With CHGNet 0.3.0 (machine-learned potential), we obtain for LiCuVF6 (space group P312) an elastic stiffness constant C44 of 31.45 GPa, a Hill-averaged Poisson ratio of 0.382, an aggregate compressional wave velocity V_P of 5.080 km s⁻¹, an aggregate shear-wave velocity V_S of 2.222 km s⁻¹ and a Θ_D (elastic) of 335.3 K.